alpha-quartz SiO2, nearest-neighbor Cu_i–Hf_Si pair, charge +2, spin 1/2, about C1 symmetry, nucleus: O with 2 Si at 1.65 to 1.66 Å and 1 Cu at 2.24 Å, 2.24 Å from the atom with the most spin by r²SCAN on HSE06 geometries (remark: the sign means little, as η is near 1) -> electric quadrupole interaction constant eQV_zz/h of O-17 -4.31 MHz
amorphous gallium zinc oxide with an atomic Ga:Zn ratio of 1:1, O atom (of a hydroxyl; neighbours Ga at 1.95 Å (which has 3 O), Zn at 2.05 Å (4 O); H at 0.970 Å; 0.97 Å from the defect) at interstitial H (charge -1; as a hydroxyl; nearest metals Ga at 2.5 Å, Zn at 2.6 Å, Zn at 2.7 Å, Ga at 2.7 Å and Ga at 3.6 Å) by LAK on r²SCAN geometries (remark: such values missed their lab check; a learned potential made the glass; metals trap two of the electrons; includes a lasting rearrangement of the glass) -> C_Q (e²qQ/h) of ¹⁷O -7.34 MHz, η (EFG) 0.69